Calculated properties

Bi4B6O15 in C2/c | r²SCAN | effective electron mass at 22° to the [10−1] direction 0.95 m_0 | electron effective mass along the b axis 1.1 m_0 | effective electron mass at 6° to the [101] direction 1.5 m_0
Ni4IrSn in C2/m | r²SCAN | plasma frequency 3.41 eV | rms Fermi velocity ⟨v_F²⟩^(1/2) 2.76 ×10⁵ m/s | ρ_0λ product 12.8 ×10⁻¹⁶ Ω m² | lowest plasma frequency ω_p 2.77 eV | largest principal value of ω_p 3.71 eV | product of bulk resistivity and mean free path (ρ_0λ) along the optimal axis 10.9 ×10⁻¹⁶ Ω m²
Bi2Se2S in Pnma | r2SCAN+rVV10 | elastic stiffness C11 41.7 GPa | elastic stiffness C12 23.8 GPa | elastic stiffness C13 20.6 GPa | elastic stiffness C22 82.6 GPa | elastic stiffness C23 30.1 GPa | elastic stiffness C33 66.8 GPa
K2LiVO4 in Cmc21 | r²SCAN | conduction-band effective mass 11.00 m_0